Computed values

## ErOs2Si2 (I4/mmm)
r2SCAN results
reflectance at a wavelength of 450 nm: 36 %
reflectance at a wavelength of 550 nm: 37 %
reflectance at a wavelength of 633 nm: 41 %
reflectance at a wavelength of 650 nm: 45 %

## LaMg2Cu2Sn2 (R-3m)
r2SCAN results
La 5d orbital occupancy per atom: 2.3
lanthanum 5d band centre (filled states only, Fermi level at zero): -2.22 eV
La 4f orbital occupancy per atom: 0.1
lanthanum 4f band centre (filled states only, Fermi level at zero): -1.79 eV
Cu 3d orbital occupancy per atom: 9.8
copper 3d band centre (filled states only, Fermi level at zero): -3.28 eV

## Mg$_3$AgBi (No. 11)
r2SCAN results
NN Mg–Ag separation: 2.67 Å
NN Mg–Bi separation: 3.02 Å

## CrRu2Zn (P4/mmm)
r2SCAN results
ε$_1$ at 633 nm: -4.0
absorptive part ε$_2$ of the complex permittivity for 633 nm light: 39

## Ru2TaSi (I4/mmm)
r2SCAN results
absorption cross section per particle volume (C$_{abs}$/V) for a small sphere immersed in water, 400 to 700 nm: 4.9 μm²/μm³
absorption cross section per particle volume (C$_{abs}$/V) for a small sphere immersed in water, 700 to 1350 nm: 3.8 μm²/μm³

## CdIn$_2$NpCl$_8$ (No. 10)
r2SCAN+U results
largest sphere-integrated spin magnetic moment: 2.90 Bohr magnetons

## GdAg$_2$CrO$_4$ (No. 164)
r2SCAN+U results
EFG tensor eigenvalue V$_{zz}$ for Cr: 2.33 ×10²¹ V/m²
quadrupole asymmetry parameter for chromium: 0.00
magnitude of the Cr quadrupole coupling constant: 8.44 MHz
highest nuclear quadrupole resonance frequency of chromium: 4.22 MHz

## K3Tm3NpS8 (R-3m)
r2SCAN+rVV10 results
net moment of the non-4f electrons: 0.00 μB per formula unit

## Sr$_2$CaPbSe$_4$ (No. 10)
r2SCAN+rVV10 results
E$_{hull}$: 21 meV/atom
cohesive energy: 4.43 eV atom⁻¹
density: 5.28 g/cm^3
formation energy with SOC: -1.896 eV atom⁻¹

## Zr$_3$Fe$_2$Cu (No. 123)
r2SCAN results
magnetic moment: 0.0 Bohr magnetons per atom

## Ta$_6$Mo (No. 139)
r2SCAN results
C11: 300 GPa
C12: 171 GPa
C13: 167 GPa
C33: 288 GPa
C44: 59.3 GPa
C66: 60.9 GPa

## MgHf$_2$Ir$_3$ (No. 123)
r2SCAN results
EFG tensor eigenvalue V$_{zz}$ for Mg: -0.28 ×10²¹ V/m²
quadrupole asymmetry parameter for magnesium: 0.00
magnitude of the Mg quadrupole coupling constant: 1.36 MHz
highest nuclear quadrupole resonance frequency of magnesium: 0.408 MHz
EFG tensor eigenvalue V$_{zz}$ for Hf: 1.09 ×10²¹ V/m²
quadrupole asymmetry parameter for hafnium: 0.00

## ScPd4Au (Cmmm)
r2SCAN results
Im ε$_{inter}$ at ħω = 3 eV: 16
Im ε$_{inter}$ at ħω = 5 eV: 6.5

## PdGe$_3$Te$_4$ (No. 44)
r2SCAN+rVV10 results
unscreened plasma frequency: 4.27 eV
√⟨v_F²⟩: 7.85 ×10⁵ m/s
interconnect figure of merit ρλ: 22.1 ×10⁻¹⁶ Ω m²
minimum plasma frequency: 3.62 eV
plasma frequency along the direction where it is highest: 5.16 eV
ρλ product along the best axis: 15.5 ×10⁻¹⁶ Ω m²

## V$_2$Co$_3$B$_2$ (No. 65)
r2SCAN results
magnitude of the B quadrupole coupling constant: 0.042 MHz
highest nuclear quadrupole resonance frequency of boron: 0.021 MHz

## Ti$_2$TeS$_2$ (No. 11)
r2SCAN results
total spin moment M$_{spin}$ with spin–orbit coupling (SOC): 0.23 μB per formula unit